With ωB97M(2)//PBE0-D3(BJ), we obtain for the gas-phase reaction cyclo[C(CH3)CH2CH2CH2CH] → cyclo[C(CH3)CHCH2CHCH] + H2 (remark: not checked against measurements) an enthalpy of reaction at 298 K of 106.5 kJ/mol. Calculations on V_O with added S near the a-Al2O3/a-In3GaZn2O8 interface (0.4 Å into the amorphous In3GaZn2O8 from interface 1) with DFT (r2SCAN) (remark: one site in one model; a lower structure may be missing; includes a wider rearrangement of the stack; not checked against measurements) yield a binding energy of S relative to a free S atom (positive if bound), charge state +2 before and after binding of 2.17 eV. With ωB97M-V/SMD//B3LYP-D4, we obtain for the third intermediate in the aqueous cleavage of the Si-O bond of SiF3-OSi(OH)2F (a cluster model of SiO2) by HF (3 further explicit waters, etchant at 1 mol/L, associative path; at this point: adduct) a Wiberg bond order (WBO) of the silicon–oxygen bond to the leaving group of 0.38, a net atomic charge of the silicon centre from intrinsic atomic orbitals of 2.01 e and an IAO charge on the leaving O of -0.86 e. Calculations on the reaction Ir(MeCp)(cod)* → Ir(MeCp)* + cod* on Ir(211) (cod: 1,5-cyclooctadiene) with RPBE//rev-vdW-DF2 (remark: DFT didn't follow the whole path; an earlier saddle may be higher) yield a reaction barrier measured from the adsorbed reactant of 0.85 eV and an apparent activation barrier, referenced to the gas-phase reactant of -0.28 eV. With PW6B95-D3(BJ)//ωB97X-D3(BJ), we obtain for the gas-phase insertion MoOCl3 + SiH2 → MoO(SiH2Cl)Cl2 (remark: the same calculation in ωB97M-V missed its lab check on transition metals' reaction enthalpies) a ΔH_rxn at 298 K of -260.4 kJ/mol. Calculations on the reaction Ta-O + HF → Ta-F + H-O of one molecule with one Ta-O bond in amorphous phase of Ta2O5 (at one 1.84 Å bond picked as typical, with the attacked Ta bonded to 6 O, and the leaving O to 2 Ta at an angle of 145° to the bond) with r²SCAN+rVV10 (remark: not checked against measurements; a learned potential made the glass; the search is unsure in glasses with a metal) yield a pre-reactive complex energy relative to the separated reactants (free molecule and empty glass) of -0.17 eV. With optB88-vdW//rev-vdW-DF2, we obtain for loss of one I atom from adsorbed SiH2I to the surface, forming SiH2* and I*, on Si-terminated CoSi2(111) (remark: the same calculation in rev-vdW-DF2 missed its lab check) a reaction barrier measured from the adsorbed reactant of 0.09 eV. Calculations on the gas-phase dissociative ionization e⁻ + AlMe3(CO) → AlMe3 + CO⁺ + 2 e⁻ with CCSD(T)//ωB97X-D3(BJ) (remark: not checked against measurements) yield a thermodynamic threshold energy at 0 K of 14.28 eV. Calculations on tricarbonyl(2,3-dimethylbutadiene)ruthenium adsorbed on a full inhibitor layer of 3-hexyne (bound by hexyne → C6H9* + ½ H2; 2.7 per nm²), less one molecule per cell, on pristine Cu(111) (1.48 nm² cell) with optB88-vdW//r²SCAN+rVV10 (remark: not checked against measurements) yield an adsorption energy of the intact molecule, negative when bound of -1.02 eV. Calculations on gaseous Ga(allyl)3 (name: tris(allyl)gallium) with binary-encounter-Bethe (BEB) theory on Hartree-Fock orbitals with an ωB97M-V threshold (remark: not checked against measurements) yield a total electron-impact ionization cross section at 70 eV of 25.2 Å², a total electron-impact ionization cross section at 100 eV of 24.4 Å², a total electron-impact ionization cross section at 200 eV of 19.4 Å², a total electron-impact ionization cross section at 500 eV of 11.5 Å² and a total electron-impact ionization cross section at 1000 eV of 7.04 Å². With LAK on r²SCAN geometries, we obtain for an O atom (bonded to 1 Ga and 3 Zn; 3.97 Å from the defect) at interstitial H (charge -1; as a hydroxyl; nearest metals Ga at 2.4 Å, Zn at 2.5 Å, Zn at 2.6 Å, Zn at 2.7 Å and Ga at 2.9 Å) in a-In–Ga–Zn–O with cation ratio In:Ga:Zn = 1:3:6 (remark: such values missed their lab check; a learned potential made the glass; metals trap two of the electrons, and in HSE06 such forms are almost never as stable as charge +1; includes a lasting rearrangement of the glass) a ¹⁷O quadrupolar coupling constant C_Q of 2.74 MHz. With binary-encounter-Bethe (BEB) theory on Hartree-Fock orbitals with an ωB97M-V threshold, we obtain for gaseous NiBr(NH2) (name: amidobromonickel) (remark: not checked against measurements; its ionization threshold is unsure; Hartree-Fock's electronic state may differ from DFT's) a Maxwellian electron-impact ionization rate coefficient at Te = 2 eV of 2.8e-16 m³/s, a Maxwellian electron-impact ionization rate coefficient at Te = 3 eV of 2.3e-15 m³/s, a Maxwellian electron-impact ionization rate coefficient at Te = 5 eV of 1.4e-14 m³/s and a Maxwellian electron-impact ionization rate coefficient at Te = 10 eV of 7e-14 m³/s. Calculations on clean alpha-phase Al2O3(0001) substrate after C2H2 adsorption (coverage 0.73 per nm², intact) with r²SCAN+rVV10 yield a vacuum energy level shift on adsorption of 0.26 eV. With PBE0-D3(BJ)//ωB97X-D3(BJ), we obtain for the gas-phase dissociative electron attachment e⁻ + ZrCpH → ZrH⁻ + Cp (remark: not checked against measurements) a thermodynamic threshold energy at 0 K of 4.01 eV. Calculations on a Co_i center in baddeleyite-type hafnium oxide with DD-RSH-CAM (remark: a lower state may be missing; less sure for a partly filled d or f shell; this method missed its lab check) yield a (+3/+2) thermodynamic transition level above the valence band edge of 1.32 eV, a (+3/+2) thermodynamic transition level below the conduction band edge of 5.47 eV, a (+2/+1) thermodynamic transition level above the valence band edge of 4.32 eV and a (+2/+1) thermodynamic transition level below the conduction band edge of 2.46 eV. Calculations on the aqueous cleavage of the Hf-O bond of HfF3-OSi(OH)3 (a cluster model of a silicate of Hf) by OH⁻ (3 further explicit waters, etchant at 1 mol/L, hydrolysis) with r²SCAN-D4/SMD//B3LYP-D4 (remark: this method missed its lab check; no saddle was found, so a constrained structure stands in for it; includes the metal's uptake of water; the metal may hold too few waters; forms with a further bridge, which can be much lower, were left out) yield a free energy barrier to Hf–O bond breaking measured from the isolated reactants at 25 °C of -88.0 kJ/mol.